Within PBEsol, CCsNO(010) surface (space group Pnma) (9.6 Å thick film) is found to have a CBM depth below vacuum of 1.15 eV.

Within rSCAN, a (100) film of ScIn3Te4 (about 8 Å thick, with Se for the outermost Te) is found to have a CBM depth below vacuum of 4.69 eV.